DFT results

Calculations on Ca2In3As3 [No. 99] with SevenNet-l3i5 (machine-learned potential) (remark: without LO-TO splitting) yield a highest Γ-point phonon frequency of 191 cm⁻¹.

With PET-OMat-S (machine-learned potential), we obtain for InGa2P2Sb [I-4m2] (on the lattice of InGa2As2Sb) (remark: without LO-TO splitting) a highest Γ-point phonon frequency of 287 cm⁻¹.

Calculations on B2 CoFe [No. 221] (-3.6% biaxial strain in the (001) plane, other dimensions held) with DFT-PBEsol (remark: without LO-TO splitting) yield a highest Γ-point phonon frequency of 282 cm⁻¹.

Calculations on AlBSb2 [No. 160] with DFT (LDA) (remark: without LO-TO splitting) yield a highest Γ-point phonon frequency of 561 cm⁻¹.

With PET-OMat-S (machine-learned potential), we obtain for Ag2ZnSiSe4 [No. 82] (remark: without LO-TO splitting) a highest Γ-point phonon frequency of 374 cm⁻¹.

With PET-OMat-S (machine-learned potential), we obtain for MgPbBi2 [P4/mmm] (remark: without LO-TO splitting) a highest Γ-point phonon frequency of 135 cm⁻¹.

Calculations on VNbN2 [No. 150] with MACE-MPA-0 (machine-learned potential) (remark: without LO-TO splitting) yield a highest Γ-point phonon frequency of 656 cm⁻¹.

With MACE-MPA-0 (machine-learned potential), we obtain for V6Zn2CSe [No. 123] (remark: without LO-TO splitting) a highest Γ-point phonon frequency of 906 cm⁻¹.

With MACE-MPA-0+D3(BJ) (machine-learned potential), we obtain for Sr2HfTiO6 [No. 87] (remark: without LO-TO splitting) a highest Γ-point phonon frequency of 815 cm⁻¹.

Calculations on HfTa [No. 123] with MACE-MPA-0 (machine-learned potential) (remark: without LO-TO splitting) yield a highest Γ-point phonon frequency of 85 cm⁻¹.

With PET-OMAD-S (machine-learned potential), we obtain for ScAl2N3 [No. 156] (remark: without LO-TO splitting) a highest Γ-point phonon frequency of 766 cm⁻¹.

With PET-OMAD-S (machine-learned potential), we obtain for a free-standing 2D crystal of ordered AlSe0.5S0.5 (remark: without LO-TO splitting) a highest Γ-point phonon frequency of 468 cm⁻¹.

Calculations on LiIn [Fd-3m] with DFT-PBE (remark: without LO-TO splitting) yield a highest Γ-point phonon frequency of 266 cm⁻¹.

Calculations on AuCu3As2 [No. 115] with MACE-MPA-0 (machine-learned potential) (remark: without LO-TO splitting) yield a highest Γ-point phonon frequency of 169 cm⁻¹.

Calculations on Ni3Pt2Mn [No. 123] with PET-OMat-S (machine-learned potential) (remark: without LO-TO splitting) yield a highest Γ-point phonon frequency of 255 cm⁻¹.

Calculations on Cd2SnGeO6 [No. 146] with MACE-MPA-0 (machine-learned potential) (remark: without LO-TO splitting) yield a highest Γ-point phonon frequency of 675 cm⁻¹.